DFT results

r²SCAN+rVV10 run on silver chromium thiophosphate (P2/c) finished: valence-band hole effective mass at an angle of 23° to the reciprocal axis c* = 1.6 mₑ, effective mass of holes in the b direction = 2.2 mₑ, effective hole mass along a direction 23° from the a axis = 2.4 mₑ
r²SCAN+rVV10 run on Tl2Sc2SnSe6 (C2/m) finished: valence-band hole effective mass at an angle of 6° to the reciprocal axis c* = 0.23 mₑ, effective hole mass along a direction 6° from the a axis = 0.73 mₑ, effective mass of holes in the b direction = 2.4 mₑ
r²SCAN+rVV10 run on C8H7NO3S (P21/m) finished: effective mass of holes in the b direction = 3.5 mₑ, out-of-plane hole effective mass (⊥ ab) = 6.2 mₑ, effective mass of holes in the a direction = 18 mₑ
r²SCAN+rVV10 run on Ba2CeNpS6 (P21/c) finished: valence-band hole effective mass at an angle of 15° to the reciprocal axis c* = 1.9 mₑ, effective mass of holes in the b direction = 2.6 mₑ, effective hole mass along a direction 15° from the a axis = 4.4 mₑ
r²SCAN+rVV10 run on HgN2Br2 (C2/m) finished: effective mass of holes in the a direction = 0.74 mₑ, effective mass of holes in the b direction = 1.9 mₑ, out-of-plane hole effective mass (⊥ ab) = 42 mₑ
DFT-r2SCAN run on Ba2YHO3 (P4/nmm) finished: effective mass of holes in the a–b plane = 3.2 mₑ, hole mass parallel to the c-axis = 2.5 mₑ
DFT-r2SCAN run on Ce5Y2O13 (R3m) finished: effective mass of holes in the a–b plane = 4.8 mₑ
DFT-r2SCAN run on ZnSn3(P2O7)2 (P21/c) finished: effective mass of holes in the b direction = 1.1 mₑ, effective mass of holes in the a direction = 1.2 mₑ
r²SCAN+U run on Sr8Fe2Ru2O13 (C2/m) finished: effective mass of holes at 8° to the c-axis = 37 mₑ
r²SCAN+rVV10 run on CH3ON5 (Cc) finished: effective mass of holes at 9° to the c-axis = 7.5 mₑ, hole effective mass at 9° from the normal to the bc plane = 9.5 mₑ, effective mass of holes in the b direction = 13 mₑ
DFT-r2SCAN run on CsLi(NH2)2 (P6222) finished: effective mass of holes in the a–b plane = 20 mₑ, hole mass parallel to the c-axis = 3.5 mₑ
r²SCAN+rVV10 run on Cs4Pm3HoS8 (R-3m) finished: effective mass of holes in the a–b plane = 0.70 mₑ, hole mass parallel to the c-axis = 4.2 mₑ
r²SCAN+rVV10 run on Rb2AgVS4 (Fddd) finished: effective mass of holes in the a direction = 0.78 mₑ, effective mass of holes in the b direction = 2.0 mₑ, hole mass parallel to the c-axis = 5.0 mₑ
DFT-r2SCAN run on NbSeBr (R3m) finished: effective mass of holes in the a–b plane = 5.5 mₑ, hole mass parallel to the c-axis = 19 mₑ
r²SCAN+rVV10 run on (O2)Sb(Cl2)F6 (P-1) finished: effective mass of holes in the a direction = 5.3 mₑ, effective mass of holes at 8° to the b-axis = 36 mₑ
DFT-r2SCAN run on AgSnO(PO4) (C2/c) finished: effective mass of holes in the b direction = 3.2 mₑ, valence-band hole effective mass at an angle of 11° to the reciprocal axis c* = 6.1 mₑ, effective hole mass along a direction 11° from the a axis = 7.5 mₑ